Computed values

We ran r2SCAN on tetragonal ordered Mg₀.₇₅Zn₀.₂₅Ag [No. 139] and found that its CIELAB lightness L* is 82, its a* is 1, its color parameter b* is -12 and its C*ab is 12.
We ran r2SCAN on cubic CuIrRuSi [No. 216] and found that its CIELAB lightness L* is 73, its a* is 3, its color parameter b* is -5 and its C*ab is 5.